DFT results

According to GGA-PBEsol, Ga5N3SeS2 [Pmm2] has a formation energy referenced to the Pmm2 phases of Ga5N3Se3 and Ga5N3S3 of -10.97 meV/atom.